Simulation summary

r2SCAN gives iron incorporated on the carbon sublattice in 3C-CSi (F-43m, no. 216) (+3 charge state with 3 unpaired electrons, Fe displaced to an interstitial-like position next to a vacancy) an on-site force constant of Fe (softest direction) of 15.6 eV/Å², an on-site force constant of Fe (intermediate direction) of 22.3 eV/Å² and an on-site force constant of Fe (stiffest direction) of 22.3 eV/Å².